{"compound": "francium copper thorium sulfide (FrCuThS3)", "space_group": "#63", "method": "r²SCAN+rVV10", "Fr-site V_zz [×10²¹ V/m²]": 15.5, "(V_xx − V_yy)/V_zz at the Fr site": 0.95, "Cu-site V_zz [×10²¹ V/m²]": -0.89, "(V_xx − V_yy)/V_zz at the Cu site": 0.73, "Cu quadrupolar coupling constant C_Q (absolute value) [MHz]": 4.73, "highest ν_NQR(Cu) [MHz]": 2.57}
{"compound": "cesium barium calcium fluoride (Cs4BaCa3F12)", "space_group": "#229", "method": "r2SCAN", "formation energy [eV atom⁻¹]": -3.68}
{"compound": "ScHf2Ni2", "space_group": "P4/mbm", "method": "r2SCAN", "imaginary part of the interband dielectric function at 0.5 eV": 74, "imaginary part of the interband dielectric function at 0.75 eV": 51, "imaginary part of the interband dielectric function at 1 eV": 49, "imaginary part of the interband dielectric function at 1.25 eV": 47, "imaginary part of the interband dielectric function at 1.5 eV": 30, "imaginary part of the interband dielectric function at 2 eV": 17}
{"compound": "cobalt iridium oxide (Co2IrO6)", "space_group": "#136", "method": "r²SCAN+U", "splitting between the top valence band and the next same-spin band [eV]": 0.16}